Task: estimate the DD-r2SCANH with spin-orbit coupling result for Cd2GeSiAs4 (space group I-4, No. 82).
Answer: excess of the least direct gap over the band gap by DD-r2SCANH 0.00 eV

Q: What does DD-r2SCANH give for Co2BeO4 (space group Imma, No. 74)?
A: The excess of the least direct gap over the band gap by DD-r2SCANH is 0.19 eV.

Task: estimate the DD-r2SCANH with spin-orbit coupling result for orthorhombic lanthanum scandium oxide (space group Pnma, No. 62).
Answer: excess of the least direct gap over the band gap by DD-r2SCANH 0.00 eV

Task: estimate the DD-r2SCANH result for calcium pyrovanadate (space group Ima2, No. 46).
Answer: excess of the least direct gap over the band gap by DD-r2SCANH 0.21 eV

Q: What does DD-r2SCANH with spin-orbit coupling give for Mg2Sb3B4F25 (space group P1, No. 1)?
A: The excess of the least direct gap over the band gap by DD-r2SCANH is 0.05 eV.

Q: What does DD-r2SCANH with spin-orbit coupling give for MoScB4 (space group Pbam, No. 55)?
A: The excess of the least direct gap over the band gap by DD-r2SCANH is 0.20 eV.

Task: estimate the DD-r2SCANH with spin-orbit coupling result for Al2SiSe (space group I-42d, No. 122).
Answer: excess of the least direct gap over the band gap by DD-r2SCANH 0.16 eV

Task: estimate the DD-r2SCANH with spin-orbit coupling result for BeAl2Se4 (space group Pmn21).
Answer: excess of the least direct gap over the band gap by DD-r2SCANH 0.00 eV

Q: What does DD-r2SCANH with spin-orbit coupling give for Ga2LiAsTe2 (space group Cmc21, No. 36)?
A: The excess of the least direct gap over the band gap by DD-r2SCANH is 0.00 eV.

Q: What does DD-r2SCANH with spin-orbit coupling give for CuInGaPSe2 (space group Imm2)?
A: The excess of the least direct gap over the band gap by DD-r2SCANH is 0.00 eV.

Task: estimate the DD-r2SCANH with spin-orbit coupling result for HfRbCsO3 (space group P21/m, No. 11).
Answer: excess of the least direct gap over the band gap by DD-r2SCANH 0.01 eV

Q: What does DD-r2SCANH with spin-orbit coupling give for GaYSe3 (space group R3m, No. 160)?
A: The excess of the least direct gap over the band gap by DD-r2SCANH is 0.00 eV.

Q: What does DD-r2SCANH with spin-orbit coupling give for GaGeAsS (space group P-6m2, No. 187)?
A: The excess of the least direct gap over the band gap by DD-r2SCANH is 0.21 eV.

Q: What does DD-r2SCANH with spin-orbit coupling give for KSi3As3 (space group Cmc21, No. 36)?
A: The excess of the least direct gap over the band gap by DD-r2SCANH is 0.04 eV.

Q: What does DD-r2SCANH with spin-orbit coupling give for Sr6ScAlB6O18 (space group R-3, No. 148)?
A: The excess of the least direct gap over the band gap by DD-r2SCANH is 0.05 eV.

Task: estimate the DD-r2SCANH with spin-orbit coupling result for Zn2HgMgSe4 (space group I-42m, No. 121).
Answer: excess of the least direct gap over the band gap by DD-r2SCANH 0.00 eV